At the LAK on r2SCAN geometries level, a Ga atom (neighbours O at 1.80, 1.81 and 1.85 Å; nearest metal In at 3.01 Å; 1.34 Å from the defect) at an O vacancy (charge +1; the missing O was bonded to 2 In and 1 Ga; nearest metals Ga at 1.3 Å, In at 1.9 Å, In at 2.7 Å, Ga at 3.3 Å and Zn at 3.6 Å) in a-InGaZnO4 (low density, 5.53 g/cc) (remark: not checked against measurements; a learned potential made the glass; the isotropic part lacks core polarization; this form is never the stable one in HSE06) shows an A_iso(⁶⁹Ga) of 859 MHz, a principal hyperfine parameter A_ii(⁶⁹Ga), smallest by absolute value of 801 MHz, an intermediate-magnitude ⁶⁹Ga A-tensor principal component of 804 MHz and a gallium-69 principal hyperfine parameter A of largest magnitude of 972 MHz.